HSE06 on r2SCAN geometries run on ZnO:Pb (P63mc, [Pb] = 2.6×10²¹ cm⁻³, 6.25% of Zn sites), periodic dopants in charge state q = 0, undoped lattice parameters from r2SCAN, w/o SOC (remark: not checked against measurements) finished: mean energy of the Pb p level in the conduction band above the valence band edge = 5.80 eV, bottom of the Pb p level in the conduction band (above the valence band edge) = 5.71 eV, upper edge of the Pb p band in the conduction band, relative to the VBM = 5.84 eV, filling of the conduction-band Pb p level = 0.0 %, share on Pb of the Pb p level in the conduction band = 37 %